Calculated properties

amorphous InGaZnO4 quenched at 3 K/ps, In atom (neighbours O at 2.08, 2.10, 2.13, 2.23 and 2.25 Å; nearest metal Ga at 3.21 Å; 2.32 Å from the defect) at an O vacancy (charge +1; the missing O was bonded to 3 In; nearest metals In at 1.8 Å, In at 2.3 Å, In at 2.4 Å, Ga at 2.9 Å and Ga at 3.5 Å) / LAK on r2SCAN geometries (remark: not checked against measurements; a learned potential made the glass; it may ionize in a larger cell; the isotropic part lacks core polarization; this form is never the stable one in HSE06) / ¹¹⁵In hyperfine tensor average (A_xx + A_yy + A_zz)/3: 245 MHz / weakest principal hyperfine coupling to the indium-115 nucleus: 233 MHz / principal ¹¹⁵In hyperfine coupling constant of intermediate magnitude: 237 MHz / principal value of A(¹¹⁵In) with the largest magnitude: 267 MHz